Calculated properties

r²SCAN gives hexagonal MgAgZn in P6̄m2 a heat of formation of -0.12 eV per atom.
MS1 predicts that rhombohedral CaSc₂TiO₆ in R3̄ has a heat of formation of -3.45 eV per atom.
GGA-PBEsol predicts that orthorhombic LaInTe₂ in Amm2 has a heat of formation of -1.13 eV per atom.
GGA-PBEsol gives tetragonal LaIr₂Al₂B in P4/mmm a heat of formation of -0.66 eV per atom.
PET-OMAD-S (machine-learned potential) predicts that tetragonal ordered LiAl₀.₅Ga₀.₅Se₂ in I4̄ has a heat of formation of -0.97 eV per atom.
DFT-LDA gives Ag2SnSe2Te in Cmc21 (remark: doubtful: it includes the strain energy of another functional's geometry) a heat of formation of -0.09 eV per atom.
MS-PBEl gives ScPt2Zn in P4/mmm a heat of formation of -0.96 eV per atom.
SevenNet-0 (machine-learned potential) gives SrIrNi in Imma a heat of formation of -0.12 eV per atom.
revTPSS predicts that La3As2S in P-3m1 has a heat of formation of -1.84 eV per atom.
SCAN+rVV10 gives orthorhombic In₂Ga₃P₃O₃ in Pmm2 (remark: doubtful: it includes the strain energy of another functional's geometry) a heat of formation of -0.91 eV per atom.
r²SCAN predicts that trigonal ordered Mg₀.₅Cd₀.₅Be₂Te₃ in P3m1 has a heat of formation of -0.50 eV per atom.
r²SCAN gives monoclinic YGaSi₂O₇ in C2 a heat of formation of -3.05 eV per atom.
HSE gives trigonal In₃BP₃Sb in P3m1 a heat of formation of 0.16 eV per atom.
LDA+SOC gives orthorhombic Fr₂SeS₂ in Cmc2₁ (remark: doubtful: it includes the strain energy of another functional's geometry) a heat of formation of -0.84 eV per atom.
r²SCAN gives cubic Ti₃Ir in Fm3̄m (remark: doubtful: the cells may be in different spin or electronic states, so their differences needn't come from the stated change) a heat of formation of -0.56 eV per atom.
MS1 gives hexagonal BaPdO₃ in P6₃mc a heat of formation of -1.68 eV per atom.
r²SCAN gives tetragonal Ba₂IrH₅ in I4mm a heat of formation of -0.67 eV per atom.
HSE gives rhombohedral Pt₂AgB in R3m (remark: doubtful: it includes the strain energy of another functional's geometry) a heat of formation of -0.20 eV per atom.
optB88-vdW gives orthorhombic YSc₃InN₅ in Imm2 (remark: doubtful: it includes the strain energy of another functional's geometry) a heat of formation of -1.70 eV per atom.
r²SCAN gives orthorhombic SrMg₃S₄ in Cmmm a heat of formation of -1.78 eV per atom.
GGA-PBEsol gives monoclinic Ta₃NbAsN₃ in Cm a heat of formation of -0.85 eV per atom.
r²SCAN gives orthorhombic AlB₂As₂Sb in Imm2 a heat of formation of 0.09 eV per atom.
PET-OMat-S (machine-learned potential) predicts that orthorhombic TaNbMn in Imma has a heat of formation of -0.03 eV per atom.
r2SCAN+SOC gives orthorhombic Pt₃In in Cmmm a heat of formation of -0.31 eV per atom.